First-principles data

## HfNi2Si2 (space group P4/nmm)
r2SCAN meta-GGA results
bulk modulus: 192 GPa